First-principles data

compound	space group	system	theory	remark	average electron effective mass [m_0]
Cd₃Be₂STe₄	No. 8	-	r2SCAN	-	0.17
cubic CaSiO₃ perovskite	No. 221	(001) biaxial strain, ε = -0.75%	WC	-	0.50
Li₆TaBiO₈	No. 42	-	r2SCAN+SOC	-	1.09
C₁₀H₁₆N₂O₂	No. 2	under an applied pressure of 1 GPa	vdW-DF2	doubtful	2.39
CaPb₂Te₃	No. 71	ε = +1% along [010], all other strain components zero	TASK	doubtful	0.19
Cs₂CuBrCl₆	No. 139	under +3% shear between [001] and [100]	PBEsol	-	0.25
cubic CsPbBr3	Pm-3m	+1% uniaxial strain along [110], other dimensions held	LDA	doubtful: the result may have an error that comes from the set-up or the analysis	0.19
C₇H₇NO₂Te₄	No. 14	-	rVV10	-	3.77
SiCl2F3I	Cmce	at 0.5 GPa	rVV10	-	1.29
tetragonal CHN	-	under an applied pressure of 1 GPa	HSE06+D3	-	0.93
BaSi7P10	P1	-	LMBJ	-	0.40
akimotoite (MgSiO₃)	No. 148	uniaxial strain ε = -4.5% along [11̄00]	r2SCAN	-	0.41
Y₂SeO₅	No. 39	-	r2SCAN+D3(BJ)	-	1.78
Na₄BaAs₂	No. 166	-	HLE16	-	0.19
MgHg4Zn2Se7	Imm2	-	r2SCAN	doubtful: the gap is so narrow that the bands may be inverted	0.04
Cd₂Mg₃S₃Se₂	No. 44	(010) biaxial strain, ε = +0.8%	optB88-vdW	-	0.19